Q: What does r²SCAN give for half-Heusler BiNiY (F-43m, cubic)?
A: The number of 4d electrons per yttrium atom in filled states is 2.2, the DOS-weighted average of E − E_VBM over occupied Y 4d states is -2.51 eV, the number of 3d electrons per nickel atom in filled states is 9.0, the DOS-weighted average of E − E_VBM over occupied Ni 3d states is -1.78 eV, the number of 6s electrons per bismuth atom in filled states is 1.6 and the DOS-weighted average of E − E_VBM over occupied Bi 6s states is -11.51 eV.

Task: estimate the r²SCAN result for tetragonal Al3Zn5Sr2 (P-4m2, tetragonal).
Answer: plasma frequency 5.06 eV, √⟨v_F²⟩ 6.95 ×10⁵ m/s, ρ0 × λ 14.1 ×10⁻¹⁶ Ω m², minimum unscreened plasma frequency 4.33 eV, maximum plasma frequency 5.39 eV and product of bulk resistivity and mean free path (ρ0λ) along the optimal axis 12.2 ×10⁻¹⁶ Ω m²

Q: What does r²SCAN give for trigonal Cu2Pd3Mn (P-3m1, trigonal)?
A: The avg. Bader vol. (Mn) is 10.5 Å3, the avg. Bader vol. (Pd) is 16.5 Å3 and the avg. Bader vol. (Cu) is 11.3 Å3.

Task: estimate the r²SCAN result for cubic IrRuFeSi (F-43m, cubic).
Answer: volume dependence of the magnetic moment, ∂ln m/∂ln V 0.29 and B 268 GPa

Task: estimate the r²SCAN result for cubic Pd3YS4 (Pm-3n, cubic).
Answer: avg. Bader vol. (Y) 14.4 Å3, avg. Bader vol. (Pd) 18.1 Å3 and avg. Bader vol. (S) 19.9 Å3

Task: estimate the r²SCAN result for tetragonal Ru5Hf4Mg (P4/mmm, tetragonal).
Answer: plasma frequency 4.82 eV, √⟨v_F²⟩ 6.11 ×10⁵ m/s, ρ0 × λ 13.9 ×10⁻¹⁶ Ω m², minimum unscreened plasma frequency 4.81 eV, maximum plasma frequency 4.83 eV and product of bulk resistivity and mean free path (ρ0λ) along the optimal axis 12.7 ×10⁻¹⁶ Ω m²

Task: estimate the r²SCAN result for orthorhombic Pt2Mg2Sc (Pmmn, orthorhombic).
Answer: bare intraband plasma frequency ħω_p 4.55 eV, minimum Drude plasma frequency over polarization directions 3.75 eV, lowest plasmon energy ħω_pl 8.75 eV, plasmonic quality factor −ε1/ε2 at 633 nm 0.73, solar absorptance αs (opaque) 35 % and visible light transmittance of a 10 nm film 40 %

Q: What does r²SCAN give for tetragonal Al8Cu4Ca (I4/mmm, tetragonal)?
A: The avg. Bader vol. (Ca) is 13.1 Å3, the avg. Bader vol. (Cu) is 18.8 Å3 and the avg. Bader vol. (Al) is 13.5 Å3.

Task: estimate the r2SCAN+U result for orthorhombic Mo4Gd4O11 (Pbam, orthorhombic).
Answer: elastic modulus c11 246 GPa, elastic modulus c12 80.7 GPa, elastic modulus c13 79.1 GPa, elastic modulus c22 234 GPa, elastic modulus c23 78.9 GPa and elastic modulus c33 234 GPa

Task: estimate the r2SCAN+rVV10 result for triclinic OsAgLi2Cl8 (P-1, triclinic).
Answer: electron band mass 7.90 m_e

Q: What does r²SCAN give for tetragonal MoZrHf2 (P4/mmm, tetragonal)?
A: The (ρλ)_max (worst transport axis) is 13.8 ×10⁻¹⁶ Ω m².

Task: estimate the HSE result for monoclinic V3O5F3 (Cc, monoclinic).
Answer: calculated band gap Eg 2.2 eV

Q: What does r²SCAN give for Ba4PdZn3 (Pmm2) (remark: metallic, and in good metals electrons carry most of the heat)?
A: The κel at room temperature from the Wiedemann–Franz relation is 5.7 W/(m K), the B/G ratio is 2.93, the longitudinal wave velocity is 2.37 km s⁻¹, the vt is 1.15 km s⁻¹, the mean acoustic wave velocity is 1.29 km s⁻¹, the Debye temperature is 118 K and the κph,min is 0.24 W/(m K).

Task: estimate the r2SCAN+U+rVV10 result for triclinic MnCo5MgO12 (P1, triclinic).
Answer: μ_Mn 2.61 Bohr magnetons

Task: estimate the r²SCAN result for Sc3PdZn8 (R3m).
Answer: number of 3d electrons per scandium atom in filled states 2.2, scandium 3d band centre (filled states only, Fermi level at zero) -1.69 eV, number of 4d electrons per palladium atom in filled states 9.4, palladium 4d band centre (filled states only, Fermi level at zero) -3.18 eV, number of 3d electrons per zinc atom in filled states 10 and zinc 3d band centre (filled states only, Fermi level at zero) -7.67 eV

Q: What does r²SCAN give for hexagonal Zr4AuN3 (P63/mmc, hexagonal)?
A: The interband ε2 at 3 eV is 5.3 and the interband ε2 at 5 eV is 6.1.

Task: estimate the r²SCAN result for rhombohedral Pt2IrRhLa6 (R3, rhombohedral).
Answer: mean Bader effective charge QB of La 1.28 e, mean Bader effective charge QB of Rh -1.81 e, mean Bader effective charge QB of Ir -2.03 e and mean Bader effective charge QB of Pt -1.91 e

Task: estimate the r2SCAN+rVV10 shifted to the HSE06 gap result for tetragonal TlRbS2 (I4/mcm, tetragonal).
Answer: index of refraction at 589 nm for light polarized perpendicular to the c-axis 2.52 and refractive index n in the crystallographic c direction at λ = 589 nm 2.79

Task: estimate the r²SCAN result for rhombohedral Y4N3S (R-3m, rhombohedral).
Answer: PDOS(EF) of yttrium 4d orbitals per eV per atom of Y 0.28, PDOS(EF) of nitrogen 2p orbitals per eV per atom of N 0.053 and PDOS(EF) of sulfur 3p orbitals per eV per atom of S 0.032

Task: estimate the r2SCAN+rVV10 result for rhombohedral Ag3TeSe3Cl (R3m, rhombohedral).
Answer: calculated minimum direct band gap 1.38 eV and calculated band gap with SOC 1.15 eV

Task: estimate the r2SCAN+rVV10 result for monoclinic AgSe2 (C2/m, monoclinic).
Answer: mean Bader effective charge QB of Ag 0.35 e and mean Bader effective charge QB of Se -0.18 e

Q: What does r²SCAN give for tetragonal Al2IrMgBa (P4/mmm, tetragonal)?
A: The E_form is -0.5 eV atom⁻¹.

Q: What does r²SCAN give for orthorhombic CrAlS3 (Pnma, orthorhombic)?
A: The number of 3p electrons per aluminum atom in filled states is 1.6, the number of 3d electrons per chromium atom in filled states is 4.7, the DOS-weighted average of E − E_VBM over occupied Cr 3d states is -1.78 eV, the number of 3p electrons per sulfur atom in filled states is 4.7 and the DOS-weighted average of E − E_VBM over occupied S 3p states is -2.51 eV.

Q: What does r2SCAN+U give for orthorhombic Ag2Ni3HP3O12 (Ima2, orthorhombic)?
A: The calculated band gap Eg is 2.4 eV.

Q: What does r²SCAN give for Sc2CoIr5B2 (P4/mbm)?
A: The DOS at the Fermi level is 0.26 per eV per atom.

Task: estimate the r²SCAN result for tetragonal InRh2Si (P4/mmm, tetragonal).
Answer: avg. Bader vol. (Rh) 16.6 Å3, avg. Bader vol. (In) 16.1 Å3 and avg. Bader vol. (Si) 9.2 Å3

Task: estimate the r2SCAN+U result for triclinic Mn7SbP12O48 (P1, triclinic).
Answer: avg. Bader vol. (Mn) 6.5 Å3, avg. Bader vol. (Sb) 8.2 Å3, avg. Bader vol. (P) 2.7 Å3 and avg. Bader vol. (O) 14.5 Å3

Task: estimate the r2SCAN + spin-orbit coupling result for orthorhombic Pt3Fe13 (Amm2, orthorhombic).
Answer: magnetocrystalline anisotropy energy per unit volume 1.21 MJ/m³, E_MAE 0.12 meV per magnetic atom, magnetic anisotropy field HK 1.4 T, κ (magnetic hardness) 0.56, upper limit of the energy product 975 kJ/m³ and spin magnetization 2.21 T

Q: What does r²SCAN give for orthorhombic AuPt2Ba5 (Cmcm, orthorhombic)?
A: The mean Bader effective charge QB of Ba is 1.02 e, the mean Bader effective charge QB of Pt is -1.81 e and the mean Bader effective charge QB of Au is -1.48 e.

Task: estimate the r²SCAN result for hexagonal Zn3RhCa2 (P63/mmc, hexagonal) (remark: metallic, and in good metals electrons carry most of the heat).
Answer: B/G ratio 2.21, longitudinal wave velocity 4.44 km s⁻¹, vt 2.36 km s⁻¹, mean acoustic wave velocity 2.63 km s⁻¹, Debye temperature 296 K and κph,min 0.72 W/(m K)

Task: estimate the r²SCAN result for monoclinic AgInS2O8 (C2/m, monoclinic).
Answer: compression modulus 43 GPa

Task: estimate the HSE result for BaCr2Se4 (Pmmn).
Answer: calculated minimum direct band gap 1.74 eV